Simulation summary

In2AlPAs2 (space group P3m1, trigonal) was studied in GGA-PBEsol, where its average volume per atom equals 25 Å³ per atom.
Cd2Sc2AlGaO8 (space group Pm, monoclinic) was studied in GGA-PBEsol, where its density equals 5.314 g/cm^3, its nearest-neighbor distance averaged over all atoms equals 1.986 Å, its lattice constant a equals 5.740 Å, its b-axis lattice constant equals 3.313 Å, its unit-cell parameter c equals 9.068 Å and its angle β between the conventional lattice vectors a and c equals 102.2 degrees.
Within GGA-PBEsol, AuZr2 (space group I4/mmm) is found to have a density of electronic states g(E) within roughly 0.2 eV on either side of the Fermi level of 0.522 states/eV per atom and an avg. Fermi velocity v_F of 4.380 10⁵ m/s.
SrTiB4C4 (space group P4/m, tetragonal) was studied in PET-OMAD-S (machine-learned potential), where its G_VRH equals 99.67 GPa, its Hill-averaged Young's modulus equals 249.2 GPa, its C11 equals 503.6 GPa, its C12 equals 210.2 GPa, its C13 equals 39.78 GPa and its C33 equals 178.3 GPa.
Within PET-OMAD-S (machine-learned potential), a 2D form of PbCl2 is found to have an average two-dimensional elastic modulus E_2D of 14.02 N/m.
Within GGA-PBE, TlPbI3 (space group Pm-3m, cubic) (at 6 GPa) is found to have an orientationally averaged effective hole mass (harmonic average) of 0.038 m₀.
Within LDA, Cu2NbN2Br (space group P-6m2) (+4.5% biaxial strain in the (10-10) plane, other dimensions held) is found to have a density of electronic states g(E) within roughly 0.2 eV on either side of the Fermi level of 0.705 states/eV per atom, a total energy per atom referenced to zero strain of 50.12 meV per atom and an average of the two in-plane principal stresses (tension taken as positive) of 12.41 GPa.
nickeline (NiAs) (space group P63/mmc) (+2% biaxial strain in the (10-10) plane) was studied in GGA-PBEsol, where its density of electronic states g(E) within roughly 0.2 eV on either side of the Fermi level equals 0.558 states/eV per atom, its avg. Fermi velocity v_F equals 5.519 10⁵ m/s, its total energy per atom referenced to zero strain equals 5.772 meV per atom and its average of the two in-plane principal stresses (tension taken as positive) equals 3.457 GPa.
LiNbO2 (space group P63/mmc) (+1% biaxial strain in the (0001) plane, other dimensions held) was studied in HSE06@PBE, where its theoretical E_g (direct) equals 2.312 eV.
Ni3Cu5 (space group Cm, monoclinic) (+2.25% biaxial strain in the (001) plane) was studied in revPBE (remark: doubtful), where its density of electronic states g(E) within roughly 0.2 eV on either side of the Fermi level equals 0.775 states/eV per atom.
Within SevenNet-0 (machine-learned potential), half-Heusler LaPtBi (space group F-43m, cubic) (remark: without LO-TO splitting) is found to have a highest Γ-point phonon frequency of 113 cm^-1.
3R-CuInO2 (+1.6% biaxial strain in the (11-20) plane) was studied in PBEsol+D3(BJ), where its total energy per atom referenced to zero strain equals 5.118 meV per atom.